rev-vdW-DF2//r²SCAN+rVV10 run on α-cristobalite SiO2(101) with 4.9 single silanols per nm², reaction O-Hf(C5H5)(NMe2)2* + NH3 → O-Hf(NH2)(NMe2)2* + CpH (co-reactant's ligand exchange; following O-H* + HfCp(NMe2)3 → O-Hf(C5H5)(NMe2)2* + HNMe2; the grafted Hf is bonded to one O of the surface), 1.63 nm² cell (remark: r2SCAN+rVV10 missed its lab check on barriers; a barrierless path may exist; a higher saddle may lie on the way) finished: activation barrier (from the adsorbed state) = 1.48 eV, transition-state energy (relative to the separated reactants) = 0.78 eV, reverse barrier (from the adsorbed products) = 0.40 eV, overall barrier (largest rise from any state to a later one, desorption included) = 1.56 eV
r²SCAN run on layered hexagonal (held flat) GaN with Sc on 45.8% of the cation sites, stress-free, one quasi-random Ga26Sc22N48 cell (remark: not checked against measurements) finished: energy relative to the wurtzite phase = 119.9 meV per formula unit
r²SCAN run on amorphous In2O3, In atom (bonded to 5 O; 3.93 Å from the defect) at interstitial H (charge +1; as a hydroxyl; nearest metals In at 2.4 Å, In at 2.4 Å, In at 2.8 Å, In at 2.9 Å and In at 3.3 Å) (remark: such values missed their lab check, which had only other elements; a learned potential made the glass) finished: quadrupole coupling C_Q of ¹¹⁵In = 210 MHz, field-gradient asymmetry η = 0.26
r²SCAN+rVV10//rev-vdW-DF2 run on reaction Ni(Me-amd)* + O* → Ni* + CH3NC(CH3)(O)NCH3* on Ni(111), Me-amd: N,N'-dimethylacetamidinate (remark: the same calculation in rev-vdW-DF2 missed its lab check) finished: activation barrier from the separately adsorbed reactants = 1.74 eV
RPBE-D3//r²SCAN+rVV10 run on AlMe3 adsorbed on fluorinated anatase TiO2(101), with 5.2 terminal F and 5.2 bridging F per nm², adsorbed as the whole molecule, 0.86 per square nanometre (remark: not checked against measurements; its spin isn't that in which it was relaxed; the gap nearly closes, so it's sensitive to the cell and method; counts from the monomer, though the vapour can be largely dimers; at best metastable, as a reacted form is lower in r2SCAN+rVV10) finished: adsorption energy (negative if bound) = -0.68 eV
HSE06 on r²SCAN geometries run on amorphous multicomponent oxide with In, Ga and Zn cations in a mole ratio of 1:1:2, In atom (bonded to 6 O; 3.74 Å from the defect) at an O vacancy (charge +2; the missing O was bonded to 1 In, 1 Ga and 2 Zn; nearest metals Zn at 1.7 Å, In at 2.3 Å, Ga at 2.5 Å, Zn at 3.1 Å and Zn at 3.3 Å) (remark: such values missed their lab check, which had only other elements; a learned potential made the glass; includes a lasting rearrangement of the glass) finished: quadrupole coupling C_Q of ¹¹⁵In = 78 MHz
r²SCAN+rVV10 run on pristine Rh(111) surface, reaction W(CO)5* → W(CO)4* + CO* (further dissociation; following W(CO)6 → W(CO)5* + CO*; the grafted W is bonded to four Rh of the surface), slab model with a 0.99 nm² lateral cell (remark: r2SCAN+rVV10's magnetism here may be an artefact; the reference surface isn't in its lowest form) finished: zero-point correction to the reaction energy = -0.01 eV
optB88-vdW//rev-vdW-DF2 run on CH3O adsorbed on Ru(10-11), slab area 0.93 × 10⁻¹⁴ cm² per cell (remark: lies above a mixture of thinner and denser layers in rev-vdW-DF2) finished: mean formation energy per adsorbate (11.9 per nm², against CH4(g), H2O(g) and H2(g)) = 1.09 eV
ωB97X-D3(BJ) run on product complex of the gas-phase protolysis Rh(CH2CHCHCH2)Cp + N2H4 → Rh(CH2CHCHCH2)(NH2NH) + CpH, spin multiplicity 1 finished: Rh-C distance (bond that the reaction breaks) = 2.24 Å, Rh-C Mayer bond order (bond that the reaction breaks) = 0.97, H-N distance (bond that the reaction breaks) = 2.53 Å, H-N Mayer bond order (bond that the reaction breaks) = 0.00, Rh-N distance (bond that the reaction forms) = 2.02 Å, Rh-N Mayer bond order (bond that the reaction forms) = 1.12
HSE06 (partly with r²SCAN force constants) + T-matrix and Boltzmann transport run on alpha-Al2O3, phosphorus substituting for oxygen, charge state q = 0, spin S = 1/2, defect density 1×10²⁰ cm⁻³ (remark: the same calculation in r2SCAN missed its lab check; leaves out scattering by the defect's spin or reorientation) finished: mean phonon-defect scattering rate from the mass change alone (2 THz) = 0.023 ns⁻¹, mean phonon-defect scattering rate from the mass change alone (3 THz) = 0.12 ns⁻¹, mean phonon-defect scattering rate from the mass change alone (4 THz) = 0.43 ns⁻¹, mean phonon-defect scattering rate from the mass change alone (6 THz) = 3.2 ns⁻¹, mean phonon-defect scattering rate from the mass change alone (8 THz) = 11 ns⁻¹, mean phonon-defect scattering rate from the mass change alone (12 THz) = 26 ns⁻¹
B3LYP-D4/C-PCM run on fifth intermediate in the aqueous cleavage of the Si-O bond of SiF3-OSi(NH2)3 (a cluster model of silicon oxynitride) by HF2⁻, 3 further explicit waters, etchant at 1 mol/L, associative path; at this point: adduct finished: Si-O distance (bond to the leaving group) = 1.778 Å
harmonic transition-state theory on RPBE//rev-vdW-DF2 run on OH_ads → H_ads + O_ads on O-precovered Ir(111), with 5.8 × 10^14 O atoms/cm² already on the surface, slab area 1.03 × 10⁻¹⁴ cm² per cell (remark: the barrier may be too high, as the path starts above the reactants' lowest state) finished: log10 of the forward rate constant in s⁻¹ (200 °C) = -2.1, log10 of the forward rate constant in s⁻¹ (300 °C) = 0.5, log10 of the forward rate constant in s⁻¹ (400 °C) = 2.3, log10 of the backward rate constant in s⁻¹ (300 °C, per site at unit coverages) = 3.7